| crystal | space group | case | measured | theory | remark | result |
|---|---|---|---|---|---|---|
| P42/nmc tetragonal ZrO2, Lu on 18.8% of cation sites, compensating O vacancies on 4.69% of O sites | - | stress-free, one quasi-random Zr26Lu6O61 cell | - | HSE06 | not checked against measurements; the tetragonal cell is distorted, and is tetragonal only on average; nearer to cubic than to tetragonal | theoretical Eg (counting any defect levels) 5.48 eV |
| α-In2Se3 homobilayer in the AbBcA BaCcB configuration with both tetrahedrally coordinated sides at the outer surfaces | - | at -2% biaxial strain, sites lettered from the bottom, anions in capitals | - | LDA | not checked against measurements; a layer's own planes slip at some shifts, so it may keep its form only by symmetry | theoretical Eg 0.53 eV |
| Mg-doped polar orthorhombic ZrO2 (Pca2₁) with Mg on 3.12% of cation sites and charge-compensating vacancies on 1.56% of O sites | - | (001) film at +1% biaxial strain, one quasi-random Zr31MgO63 cell, uniform polarization reversal with the polar and spacer layers swapping roles | - | HSE06 on r2SCAN+rVV10 geometries | - | theoretical Eg (at the transition state) 5.50 eV |
| Ca-doped polar orthorhombic HfO2 (Pca2₁) with Ca on 3.12% of cation sites and charge-compensating vacancies on 1.56% of O sites | - | clamped to the polar phase's (111) plane at +3% biaxial strain, in its own lowest orientation, one quasi-random Hf31CaO63 cell | - | r2SCAN+rVV10 | not checked against measurements | theoretical Eg (counting any defect levels) 4.15 eV |
| polar orthorhombic (Pca21) HfO2 with Nb on 12.5% of the cation sites and N on 6.25% of the anion sites | - | stress-free, one quasi-random Hf28Nb4O60N4 cell | - | r2SCAN | not checked against measurements | theoretical Eg (counting any defect levels) 3.00 eV |
| HfO2:Si (Pca2₁, Si on 6.25% of cation sites) | - | (001) film at -3% biaxial strain, one quasi-random Hf30Si2O64 cell | - | PBEsol | not checked against measurements | theoretical Eg (counting any defect levels) 4.13 eV |
| P42/nmc tetragonal ZrO2, Cr on 12.5% of cation sites, compensating O vacancies on 3.12% of O sites | - | stress-free, one quasi-random Zr28Cr4O62 cell | - | r2SCAN+rVV10 | not checked against measurements; the tetragonal cell is distorted, and is tetragonal only on average | theoretical Eg (counting any defect levels) 1.50 eV |
| lutetium-doped wurtzite GaN (33.3% of cation sites) | - | (0001) film at -1% biaxial strain, one quasi-random Ga32Lu16N48 cell | - | HSE06 on r2SCAN+rVV10 geometries | this method missed its lab check | theoretical Eg (counting any defect levels) 3.35 eV |
| TiO2 (rutile phase, 8-f.u. supercell, 1 Ti replaced with Ge) | - | (101) film clamped to the lattice of SnO2, space group P1 | - | HSE06 on r2SCAN+rVV10 geometries | not checked against measurements | theoretical Eg 3.71 eV |
| rhombohedral barium titanate | R3m | - | BaTiO3 (perovskite, P4mm): band gap 3.22 eV | DD-PBE0 on r2SCAN+rVV10 geometries | - | theoretical Eg 3.88 eV |
| monoclinic (P21/c) ZrO2 with Al on 6.25% of the cation sites, Gd on 6.25% of the cation sites and compensating vacancies on 3.12% of the O sites | - | stress-free, one quasi-random Zr28Al2Gd2O62 cell | - | LDA | not checked against measurements; 4f levels left out | theoretical Eg (counting any defect levels) 3.42 eV |
| Ba-doped polar orthorhombic HfO2 (Pca2₁) with Ba on 3.12% of cation sites and charge-compensating vacancies on 1.56% of O sites | - | stress-free, one quasi-random Hf31BaO63 cell | - | HSE06 | not checked against measurements | theoretical Eg (counting any defect levels) 5.57 eV |
| wurtzite AlN with Ca on 4.17% of the cation sites and Ge on 4.17% of the cation sites | - | stress-free, one quasi-random Al44Ca2Ge2N48 cell | - | HSE06 | this method missed its lab check | theoretical Eg (counting any defect levels) 4.76 eV |
| gadolinium-doped wurtzite GaN (50% of cation sites) | - | stress-free, one quasi-random Ga24Gd24N48 cell | - | HSE06 on r2SCAN+rVV10 geometries | this method missed its lab check; 4f levels left out | theoretical Eg (counting any defect levels) 2.76 eV |
| Al-Ta co-doped Pbcn Hf0.5Zr0.5O2 (6.25 cat.% Al, 6.25 cat.% Ta) | - | stress-free, one quasi-random Hf14Zr14Al2Ta2O64 cell | - | r2SCAN+rVV10 | not checked against measurements | theoretical Eg (counting any defect levels) 4.56 eV |
| α-PbO2-type TiO2 with 2 B for Ti and 1 O vacancy in 8 formula units | - | lowest arrangement found, stress-free, space group P1 | - | HSE06 on r2SCAN+rVV10 geometries | not checked against measurements; the α-PbO2-type cell is probably only metastable; the α-PbO2-type cell is partly reconstructed; the α-PbO2-type cell's phonons weren't tested | theoretical Eg 4.02 eV |